DFT results

tetragonal Hf0.5Zr0.5O2 (P42/nmc), clamped to the polar phase's (101) plane at 0% biaxial strain, in its own lowest orientation, one quasi-random Hf16Zr16O64 cell by r²SCAN+rVV10 => mass density 8.340 g/cm³, effective phonon frequency of the polar modes 182 cm⁻¹
HCl-induced splitting of GeH2(SiH3)-OH (SiGe model cluster) at its Ge–O bond under aqueous conditions, 3 further explicit waters, etchant at 1 mol/L, its parts already together, associative path by PBE0-D3(BJ)/SMD//B3LYP-D4 (remark: this method missed its lab check) => free energy of activation ΔG_act (25 °C, max. rise from reactants or any prior minimum) 24.1 kJ/mol, log10 of the Eyring rate constant per bond (s⁻¹) at 25 °C and 1 M preassociated etchant 8.6
the reaction NiCp2* + H* → Ni(Cp)* + CpH* on Si-terminated NiSi2(111) by RPBE//rev-vdW-DF2 (remark: the path may rise further; only an estimate, as no saddle converged) => E_act vs. separately adsorbed reactants 0.61 eV
near-interfacial V_O defect containing 2 added H atoms, a-HfO2 on a-InGaZn4O7, 1.0 Å into the amorphous HfO2 from interface 1 by HISS (remark: one site in one model; one charge is only metastable; a nearby site is lower; a lower state of another sort isn't counted; the same calculation in HSE06 missed its lab check) => Fermi level above the amorphous InGaZn4O7 VBM at which charge states +2 and +1 have equal formation energy 5.43 eV
amorphous InGaZnO4 of low density (5.24 g/cm³), In atom (neighbours O at 2.11, 2.16, 2.19 and 2.29 Å; H at 1.77 Å; nearest metal Zn at 3.12 Å; 1.77 Å from the defect) at interstitial H (charge -1; as H on metal; nearest metals In at 1.8 Å, In at 2.9 Å, Zn at 3.3 Å, In at 3.4 Å and Zn at 3.5 Å) by r²SCAN ΔSCF (remark: not checked against measurements; a learned potential made the glass; usually not the lowest form at this charge; without the cell's charged background, about 0.2 eV higher per unit of positive charge) => ΔBE(In 3d) relative to the In mean in the defect-free film -0.23 eV
the aqueous reaction Si(CH3)3(OSi(CH3)3) + H2O → Si(OH)(CH3)3 + Si(OH)(CH3)3, undissociated molecules at 1 mol/L in pure water, no explicit solvent by ωB97M-V/SMD//B3LYP-D4 (remark: checked against only a few measurements) => ΔG at 25 °C 5.7 kJ/mol, electronic energy difference ΔEel (products minus reactants) 26.1 kJ/mol
methylated a-SiO2 (SiOCH model) with 2.8 Si-CH3 and 1.4 OH per nm², reaction [C4H12NSi]* + Ru(chd)(CO)3 → [C4H12NSi]Ru(chd)(CO)2* + CO (Ru(chd)(CO)3 = tricarbonyl(1,3-cyclohexadiene)ruthenium) at a full inhibitor layer of bis(dimethylamino)dimethylsilane (bound by SiMe2(NMe2)2 + H* → SiC4H12N* + C2H7N; 0.7 per nm²), 1.45 nm² cell by r²SCAN+rVV10 (remark: not checked against measurements; an unconfirmed saddle; one patch of a glass that a learned potential made; the slab may have a lower form) => apparent barrier (transition state vs. separated reactants) 1.28 eV, activation energy from the adsorbed state 1.91 eV
on Mo(111), the step Mo(cyclo-C(CHCH3)CHCHCHCHCH)(a) → Mo(a) + cyclo-C(CHCH3)CHCHCHCHCH(a) by harmonic transition-state theory on optB88-vdW//rev-vdW-DF2 (remark: the same calculation in rev-vdW-DF2 missed its lab check on barriers; a much lower path may exist; an earlier saddle may be higher; no saddle, and the path may rise further) => log10 of the forward rate constant in s⁻¹ at 200 °C 0.4, log10 of the forward rate constant in s⁻¹ at 300 °C 2.5, log10 of the forward rate constant in s⁻¹ at 400 °C 4.0, log10 kb (s⁻¹ per site, unit coverages) at 300 °C 5.0
gas-phase ion-pair formation e⁻ + WO(NMe2) → WO⁺ + NMe2⁻ + e⁻ by CCSD(T)//ωB97X-D3(BJ) (remark: not checked against measurements) => thermochemical threshold Eth(0 K) 10.90 eV
gas-phase reaction Al(OMe)3 + NH3 → Al(NH2)(OMe)2 + MeOH by transition-state theory on PBE0-D3(BJ) (remark: not checked against measurements; the saddle lies below the separated products; the reactants first form a complex; the barrier from the reactants' complex may be much higher) => log10(k′/s⁻¹), with k′ the pseudo-first-order rate constant at 100 Pa co-reactant and 200 °C 4.0, log10(k′/s⁻¹), with k′ the pseudo-first-order rate constant at 100 Pa co-reactant and 300 °C 4.8, log10(k′/s⁻¹), with k′ the pseudo-first-order rate constant at 100 Pa co-reactant and 400 °C 5.4
gas-phase dissociative electron attachment e⁻ + Hf(OtBu)4 → Hf(OtBu)3⁻ + OtBu by PBE0-D3(BJ)//ωB97X-D3(BJ) (remark: not checked against measurements) => thermochemical threshold Eth(0 K) 4.77 eV
zinc-blende CdS, interstitial Ti (Ti_i) by r²SCAN with HSE06 band edges (remark: a lower state may be missing; a further charge may be stable) => highest stable charge q 4 e, lowest stable defect charge state 1 e